Simulation summary

monoclinic HfO2 (P21/c), In on Hf's site next to In on Hf's site, charge -1, spin 1/2, about C1 symmetry, nucleus: O with 2 Hf at 2.01 to 2.04 Å and 1 In at 2.22 Å, 2.74 Å from the atom with the most spin; HSE06 (remark: this charge is never the stable one); principal component of A(¹⁷O) with the smallest absolute value: 1.33 MHz; principal component of A(¹⁷O) with the second-largest magnitude: 1.38 MHz; ¹⁷O A-tensor eigenvalue of largest magnitude: -17.6 MHz; core-polarisation term of the isotropic ¹⁷O HFCC: 5.04 MHz